{"compound": "cubic Al3 Pa1", "space_group": "No. 221", "method": "r2SCAN meta-GGA", "cell volume per atom [Å^3/atom]": 19.7}
{"compound": "Ti3ZnC", "space_group": "Pm-3m", "method": "r2SCAN meta-GGA", "bulk modulus B_0 [GPa]": 160}
{"compound": "cubic Gd2 H3 N1", "space_group": "No. 224", "method": "HSE06 hybrid DFT", "cell volume per atom [Å^3/atom]": 12.9}
{"compound": "La2Zn2O5", "space_group": "Pnma", "method": "r2SCAN meta-GGA", "bulk modulus B_0 [GPa]": 124}
{"compound": "(110)-oriented orthorhombic Cu2 Mg1 S4 Si1 surface", "space_group": "No. 31", "method": "r2SCAN meta-GGA", "surface energy σ [J m⁻²]": 0.39}
{"compound": "triclinic In31 Mo1 S8 Se40", "space_group": "No. 1", "method": "r²SCAN+rVV10", "E_f [eV atom⁻¹]": -0.62}
{"compound": "YPd4Cu6Au2", "space_group": "Immm", "system": "(013) surface", "method": "r2SCAN meta-GGA", "workfunction [eV]": 4.59}
{"compound": "Zr5Ti4N10", "space_group": "P-1", "method": "r2SCAN meta-GGA", "volumetric mass density [g/cm³]": 6.06, "decomposition energy (negative if stable) [meV per atom]": 33, "E_coh [eV atom⁻¹]": 6.86, "electronic density of states at the Fermi level N(E_F) [per eV per atom]": 0.29}
{"compound": "monoclinic Al1 Mg2 Na1 Te4", "space_group": "No. 7", "method": "r²SCAN+rVV10", "elastic shear modulus [GPa]": 10, "modulus of elasticity [GPa]": 26}
{"compound": "trigonal Ni1 O14 Re2 Te1 Zn2", "space_group": "No. 163", "method": "HSEsol", "cell volume per atom [Å^3/atom]": 12.8}
{"compound": "(01-12)-oriented rhombohedral Al1 Mg12 Se16 Zn3 surface", "space_group": "No. 160", "method": "r2SCAN meta-GGA", "remark": "may be polar", "surface energy σ [J m⁻²]": 0.53}
{"compound": "monoclinic Ge1 Na2 O4 Zn1", "space_group": "No. 7", "method": "HSE06 hybrid DFT", "E_f [eV atom⁻¹]": -1.79}
{"compound": "K2Os2O9", "space_group": "C2/c", "method": "HSE06 hybrid DFT", "calculated VBM–CBM gap [eV]": 2.92}
{"compound": "KTl3Cr2V2Cl10F2", "space_group": "P1", "system": "gap: HSE06, wavelength: 589, thickness: 500", "method": "r²SCAN with independent particles and HSE06's gap, where absorption reaches 1 per μm", "remark": "1.32 eV above the gap", "absorption onset (α = 1 μm⁻¹) [eV]": 4.17}
{"compound": "(201)-oriented monoclinic O8 Sn3 Zr1 surface", "space_group": "No. 10", "method": "r2SCAN meta-GGA", "surface energy σ [J m⁻²]": 1.39}
{"compound": "monoclinic B1 Co2 Zn2", "space_group": "No. 12", "method": "DFT-LDA", "volumetric mass density [g/cm³]": 8.45, "decomposition energy (negative if stable) [meV per atom]": 66, "electronic density of states at the Fermi level N(E_F) [per eV per atom]": 0.71}
{"compound": "monoclinic Nb2 Si1 Te4", "space_group": "No. 14", "method": "r²SCAN+rVV10", "volumetric mass density [g/cm³]": 6.58, "decomposition energy (negative if stable) [meV per atom]": -25, "E_coh [eV atom⁻¹]": 4.62}
{"compound": "orthorhombic Ag1 Rb1 S2 Se1 Zr1", "space_group": "No. 62", "method": "DD-RSH-CAM with spin-orbit coupling", "calculated DD-RSH-CAM E_g(min. direct) − E_g(fundamental) [eV]": 0.03}
{"compound": "hexagonal In6 Ir4 Rb1", "space_group": "No. 187", "method": "r²SCAN+rVV10", "cell volume per atom [Å^3/atom]": 20.7}
{"compound": "monoclinic Ag1 Au1 Pt4", "space_group": "No. 8", "method": "r2SCAN meta-GGA", "remark": "the magnetic order is undecided", "net spin moment [μB per atom]": 0.09}
{"compound": "Sr2Ca3Si2N6", "space_group": "C2/m", "method": "r2SCAN meta-GGA", "net spin moment [μB per atom]": 0.00}
{"compound": "monoclinic Ga2 O7 Si2", "space_group": "No. 14", "method": "HSE06 hybrid DFT", "calculated VBM–CBM gap [eV]": 5.83}
{"compound": "orthorhombic B6 Mg4 O14", "space_group": "No. 42", "method": "r2SCAN meta-GGA", "volumetric mass density [g/cm³]": 2.94, "E_coh [eV atom⁻¹]": 6.12}
{"compound": "orthorhombic O5 Pd2 Sr3", "space_group": "No. 71", "method": "r2SCAN meta-GGA", "volumetric mass density [g/cm³]": 6.28, "decomposition energy (negative if stable) [meV per atom]": 30, "E_coh [eV atom⁻¹]": 4.87}
{"compound": "Ga2AlP3", "space_group": "Cmc21", "method": "HSE06 hybrid DFT", "calculated VBM–CBM gap [eV]": 2.32}
{"compound": "rhombohedral Fe2 O12 W3", "space_group": "No. 148", "method": "r²SCAN+U", "net spin moment [μB per atom]": 0.00}
{"compound": "Rh5Bi8", "space_group": "P-1", "method": "RPBE", "DFT-RPBE adsorption energy E_ads of C [eV]": 3.53}
{"compound": "KGdRu3GeSi2", "space_group": "P4/nmm", "system": "(001) surface", "method": "r2SCAN meta-GGA", "workfunction [eV]": 2.00}
{"compound": "orthorhombic Al3 Ca1 Y5", "space_group": "No. 62", "method": "r2SCAN meta-GGA", "volumetric mass density [g/cm³]": 3.87, "decomposition energy (negative if stable) [meV per atom]": 20, "E_coh [eV atom⁻¹]": 4.03, "electronic density of states at the Fermi level N(E_F) [per eV per atom]": 0.61}
{"compound": "orthorhombic Cl4 Cs2 Hg1", "space_group": "No. 62", "method": "r²SCAN+rVV10", "volumetric mass density [g/cm³]": 4.19, "decomposition energy (negative if stable) [meV per atom]": 17, "E_coh [eV atom⁻¹]": 2.81}
{"compound": "Dy6Ge2SiS14", "space_group": "P3", "method": "r2SCAN meta-GGA", "volumetric mass density [g/cm³]": 5.48}
{"compound": "rhombohedral Au2 C2 Ti3", "space_group": "No. 166", "method": "DFT (PBEsol)", "elastic shear modulus [GPa]": 85, "modulus of elasticity [GPa]": 222}